At the r²SCAN level, the (101) surface plane of CrNi4 [I4/m] (8.7 Å film) shows a density of states within about 0.2 eV of the Fermi energy of 1.373 states/eV per atom.
According to MGGAC, Ta2CrSe6 [C2/m] has a density of states within about 0.2 eV of the Fermi energy of 0.292 states/eV per atom, a degree of spin polarisation around EF of -44.61 % and a largest atomic spin magnetic moment of 2.952 μB.
At the LDA level, the (001) surface of VW2 [I4/mmm] (18.5 Å film) shows a density of states within about 0.2 eV of the Fermi energy of 0.942 states/eV per atom.
According to LDA, Ni5GeS2 [I4/mmm] has a density of states within about 0.2 eV of the Fermi energy of 0.624 states/eV per atom.
At the r²SCAN level, the (010) surface of VCr5 [Cmmm] (6.0 Å film) shows a density of states within about 0.2 eV of the Fermi energy of 1.130 states/eV per atom.
At the GGA-PBEsol level, the (110) surface plane of LaRhP [I4_1md] (7.2 Å film) shows a density of states within about 0.2 eV of the Fermi energy of 0.477 states/eV per atom.
According to HSE, the (0001) surface plane of Pd3AuSn2Sb6 [R-3] (11.3 Å film) has a density of states within about 0.2 eV of the Fermi energy of 0.341 states/eV per atom.
According to GGA-PBEsol, Sc3BiTe2 [I4/mmm] has a density of states within about 0.2 eV of the Fermi energy of 0.612 states/eV per atom, a G_Hill of 34.05 GPa, an E_VRH of 87.59 GPa, an elastic modulus C11 of 110.4 GPa, an elastic modulus C12 of 73.53 GPa and an elastic modulus C13 of 20.05 GPa.
According to HSE, Pt2NiGe4 [R-3m] has a density of states within about 0.2 eV of the Fermi energy of 0.276 states/eV per atom.
According to HISS, AgIn [P2_1/m] has a density of states within about 0.2 eV of the Fermi energy of 0.260 states/eV per atom and a ⟨vF⟩ of 12.31 10⁵ m/s.
At the HISS level, the (110) surface plane of La2O [P4/mmm] (10.2 Å film) shows a density of states within about 0.2 eV of the Fermi energy of 0.774 states/eV per atom.
At the vdW-DF level, the (010) surface of Sr2AuCu [P21/m] (8.9 Å film) shows a density of states within about 0.2 eV of the Fermi energy of 0.595 states/eV per atom.
At the GGA-PBEsol level, a slab model of the (10-10) surface of Sc2InN (about 14 Å thick (on the ordered crystal's own axes), with Ga for the outermost In) shows a density of states within about 0.2 eV of the Fermi energy of 0.686 states/eV per atom.
According to r2SCAN+rVV10, MgCu5 [C2/m] has a density of states within about 0.2 eV of the Fermi energy of 0.303 states/eV per atom.
At the GGA-PBEsol level, the (11-20) surface plane of PtPd2Ni4 [R3m] (4.0 Å film) shows a density of states within about 0.2 eV of the Fermi energy of 1.817 states/eV per atom, a degree of spin polarisation around EF of -71.75 % and a largest atomic spin magnetic moment of 0.926 μB.
At the GGA-PBEsol level, the (010) surface plane of TaRhGe [Pnma] (5.7 Å film) shows a density of states within about 0.2 eV of the Fermi energy of 0.814 states/eV per atom.